First-principles data

When Cd substituting for Al in Mg3Pt3Al2 in P63/mcm (1 in 8) is calculated with optPBE-vdW, the N(E) within ~0.4 eV of EF is 0.380 states/eV per atom.

We ran PBEsol on the NbCuSe2 (11-20) surface in P6_3mc (3.5 Å slab) and found that its work function φ is 4.7 eV.